Computed values

Task: estimate the HSE06 on r2SCAN geometries result for a metal with a share of the trapped electrons at an O vacancy (charge 0) in a-InGaZnO₄ model prepared by cooling at 270 K/ps (remark: such values missed their lab check; a learned potential made the glass; some sites may ionize in a larger cell; some sites aren't minima in HSE06; some sites include a lasting rearrangement of the glass).
Answer: ⁷¹Ga nuclear quadrupole coupling constant C_Q (mean absolute value, 20 sites with Ga in that position) 20.1 MHz, smallest absolute ⁷¹Ga NQCC (C_Q) across 20 sites where that atom is Ga 8.1 MHz, max abs(C_Q) of ⁷¹Ga for 20 sites with Ga as that atom 35.5 MHz, SD (1σ) of absolute ⁷¹Ga C_Q values (20 Ga sites) 6.5 MHz, size of the quadrupole coupling C_Q of ⁷¹Ga (mean over the 16 sites where it's bonded to 3 O) 20.5 MHz and size of the quadrupole coupling C_Q of ⁷¹Ga (mean over the 4 sites where it's bonded to 4 O) 18.5 MHz

Q: What does HSE06 on r2SCAN geometries give for a metal with a share of the trapped electrons at interstitial H (charge -1; with two electrons trapped on metals) in amorphous-phase Ga₂O₃ (remark: such values missed their lab check; a learned potential made the glass; most sites include a lasting rearrangement of the glass; most sites are probably less stable than at charge +1)?
A: The ⁷¹Ga nuclear quadrupole coupling constant C_Q (mean absolute value, 29 sites with Ga in that position) is 27.5 MHz, the smallest absolute ⁷¹Ga NQCC (C_Q) across 29 sites where that atom is Ga is 12.8 MHz, the max abs(C_Q) of ⁷¹Ga for 29 sites with Ga as that atom is 47.7 MHz, the SD (1σ) of absolute ⁷¹Ga C_Q values (29 Ga sites) is 7.8 MHz, the size of the quadrupole coupling C_Q of ⁷¹Ga (mean over the 20 sites where it's bonded to 3 O) is 28.1 MHz and the size of the quadrupole coupling C_Q of ⁷¹Ga (mean over the 8 sites where it's bonded to 4 O) is 23.4 MHz.

Q: What does LAK on r2SCAN geometries give for the metal atom (of those within 4 Å) whose 1s level changes most at an O vacancy (charge +2) in amorphous InGaZnO_x (In/Ga/Zn molar ratio 1/4/1) (remark: such values missed their lab check; a learned potential made the glass; some sites include a lasting rearrangement of the glass)?
A: The ⁷¹Ga nuclear quadrupole coupling constant C_Q (mean absolute value, 6 sites with Ga in that position) is 24.2 MHz, the smallest absolute ⁷¹Ga NQCC (C_Q) across 6 sites where that atom is Ga is 9.0 MHz, the max abs(C_Q) of ⁷¹Ga for 6 sites with Ga as that atom is 51.9 MHz and the SD (1σ) of absolute ⁷¹Ga C_Q values (6 Ga sites) is 15.1 MHz.

Task: estimate the HSE06 on r2SCAN geometries result for a metal with a share of the trapped electrons at an O vacancy holding one H (charge -1; with two electrons trapped on metals) in amorphous InGaZnO_x (In/Ga/Zn molar ratio 1/3/6) (remark: such values missed their lab check; a learned potential made the glass; some sites may ionize in a larger cell; some sites aren't minima in HSE06; some sites include a lasting rearrangement of the glass; most sites are probably less stable than at charge +1).
Answer: ⁷¹Ga nuclear quadrupole coupling constant C_Q (mean absolute value, 7 sites with Ga in that position) 23.0 MHz, smallest absolute ⁷¹Ga NQCC (C_Q) across 7 sites where that atom is Ga 18.1 MHz, max abs(C_Q) of ⁷¹Ga for 7 sites with Ga as that atom 31.2 MHz and SD (1σ) of absolute ⁷¹Ga C_Q values (7 Ga sites) 4.1 MHz

Q: What does DFT-r2SCAN give for a metal with a share of the trapped electrons at an O vacancy holding one H (charge -1; with two electrons trapped on metals) in a-InGaO (In:Ga = 1:5) (remark: such values missed their lab check; a learned potential made the glass; some sites include a lasting rearrangement of the glass; most sites are probably less stable than at charge +1)?
A: The ⁷¹Ga nuclear quadrupole coupling constant C_Q (mean absolute value, 7 sites with Ga in that position) is 18.5 MHz, the smallest absolute ⁷¹Ga NQCC (C_Q) across 7 sites where that atom is Ga is 6.2 MHz, the max abs(C_Q) of ⁷¹Ga for 7 sites with Ga as that atom is 25.0 MHz and the SD (1σ) of absolute ⁷¹Ga C_Q values (7 Ga sites) is 6.4 MHz.

Q: What does LAK on r2SCAN geometries give for a metal with a share of the trapped electrons at interstitial H (charge -1; with two electrons trapped on metals) in a-InGaO (In:Ga = 1:1) (remark: such values missed their lab check; a learned potential made the glass; some sites may ionize in a larger cell; most sites include a lasting rearrangement of the glass; most sites are probably less stable than at charge +1)?
A: The ⁷¹Ga nuclear quadrupole coupling constant C_Q (mean absolute value, 6 sites with Ga in that position) is 20.1 MHz, the smallest absolute ⁷¹Ga NQCC (C_Q) across 6 sites where that atom is Ga is 11.2 MHz, the max abs(C_Q) of ⁷¹Ga for 6 sites with Ga as that atom is 31.1 MHz and the SD (1σ) of absolute ⁷¹Ga C_Q values (6 Ga sites) is 7.6 MHz.

Q: What does HSE06 on r2SCAN geometries give for a metal with a share of the trapped electrons at an O vacancy holding one H (charge -1; with two electrons trapped on metals) in amorphous Ga-Zn oxide (Ga:Zn = 2:1) (remark: such values missed their lab check; a learned potential made the glass; some sites include a lasting rearrangement of the glass; most sites are probably less stable than at charge +1)?
A: The ⁷¹Ga nuclear quadrupole coupling constant C_Q (mean absolute value, 11 sites with Ga in that position) is 23.8 MHz, the smallest absolute ⁷¹Ga NQCC (C_Q) across 11 sites where that atom is Ga is 12.2 MHz, the max abs(C_Q) of ⁷¹Ga for 11 sites with Ga as that atom is 33.6 MHz and the SD (1σ) of absolute ⁷¹Ga C_Q values (11 Ga sites) is 6.8 MHz.

Task: estimate the LAK on r2SCAN geometries result for the nearest metal to an H on metal at an O vacancy holding one H (charge +1) in a-GaZnO (Ga:Zn = 1:2) (remark: such values missed their lab check; a learned potential made the glass; some sites include a lasting rearrangement of the glass).
Answer: ⁷¹Ga nuclear quadrupole coupling constant C_Q (mean absolute value, 4 sites with Ga in that position) 22.0 MHz, smallest absolute ⁷¹Ga NQCC (C_Q) across 4 sites where that atom is Ga 8.5 MHz, max abs(C_Q) of ⁷¹Ga for 4 sites with Ga as that atom 35.1 MHz and SD (1σ) of absolute ⁷¹Ga C_Q values (4 Ga sites) 12.0 MHz

Q: What does HSE06 on r2SCAN geometries give for the nearest metal to an H on metal at an O vacancy holding one H (charge +1) in amorphous InGaZnO_x (In/Ga/Zn molar ratio 1/1/4) (remark: such values missed their lab check; a learned potential made the glass; some sites include a lasting rearrangement of the glass)?
A: The max abs(C_Q) of ⁷¹Ga for 5 sites with Ga as that atom is 32.7 MHz and the SD (1σ) of absolute ⁷¹Ga C_Q values (5 Ga sites) is 8.4 MHz.

Q: What does LAK on r2SCAN geometries give for the nearest metal to an H on metal at an O vacancy holding one H (charge +1) in a-InGaO (In:Ga = 3:1) (remark: such values missed their lab check; a learned potential made the glass)?
A: The ⁷¹Ga nuclear quadrupole coupling constant C_Q (mean absolute value, 7 sites with Ga in that position) is 15.0 MHz, the smallest absolute ⁷¹Ga NQCC (C_Q) across 7 sites where that atom is Ga is 7.7 MHz, the max abs(C_Q) of ⁷¹Ga for 7 sites with Ga as that atom is 21.7 MHz and the SD (1σ) of absolute ⁷¹Ga C_Q values (7 Ga sites) is 5.1 MHz.

Q: What does LAK on r2SCAN geometries give for a metal with a share of the trapped electrons at interstitial H (charge -1; with two electrons trapped on metals) in amorphous InGaZnO_x (In/Ga/Zn molar ratio 1/2/1) (remark: such values missed their lab check; a learned potential made the glass; some sites may ionize in a larger cell; most sites include a lasting rearrangement of the glass; most sites are probably less stable than at charge +1)?
A: The ⁷¹Ga nuclear quadrupole coupling constant C_Q (mean absolute value, 8 sites with Ga in that position) is 17.6 MHz, the smallest absolute ⁷¹Ga NQCC (C_Q) across 8 sites where that atom is Ga is 8.6 MHz, the max abs(C_Q) of ⁷¹Ga for 8 sites with Ga as that atom is 27.5 MHz and the SD (1σ) of absolute ⁷¹Ga C_Q values (8 Ga sites) is 7.3 MHz.

Task: estimate the HSE06 on r2SCAN geometries result for the metal atom (of those within 4 Å) whose 1s level changes most at interstitial H (charge +1) in amorphous InGaZnO_x (In/Ga/Zn molar ratio 2/2/1) (remark: such values missed their lab check; a learned potential made the glass; some sites include a lasting rearrangement of the glass).
Answer: max abs(C_Q) of ⁷¹Ga for 11 sites with Ga as that atom 41.3 MHz, SD (1σ) of absolute ⁷¹Ga C_Q values (11 Ga sites) 8.7 MHz, size of the quadrupole coupling C_Q of ⁷¹Ga (mean over the 8 sites where it's bonded to 4 O) 23.8 MHz and size of the quadrupole coupling C_Q of ⁷¹Ga (mean over the 3 sites where it's bonded to 5 O) 18.6 MHz